Calculated properties

Compound	System	Functional	Remark	Si 2p initial-state shift referenced to the same atom without the defect [eV]	Core-hole screening contribution to the Si 2p shift with respect to the same atom in the absence of the defect [eV]
SiO2-on-Si3N4 structure	Si atom (bonded to 3 O at 1.65 to 1.68 Å and 1 Si at 2.38 Å; 1.3 Å from the defect's centre; 1.5 Å into the amorphous SiO2 from the interface) at an O vacancy (charge -1; spin moment 1 μB; 0.4 Å into the amorphous SiO2 from the interface) in a stack	PBEsol ΔSCF on HSE06 geometries	atoms' shifts narrowly missed their lab check; one small model of the interface; the carrier is trapped on other atoms nearby; the frozen core made Si's shifts 12% too large in test molecules	-0.84	-0.62